{"formula": "Cr2Ni2AgAu3", "sg": "Fmmm, #69", "xc": "PBEsol+DMFT", "largest local d moment surviving at long times in the paramagnet [Bohr magnetons]": 4.341, "maximum equal-time d-shell moment [Bohr magnetons]": 4.424}
{"formula": "ScSeS", "sg": "P-1, #2", "xc": "r2SCAN", "incompressibility [GPa]": 54}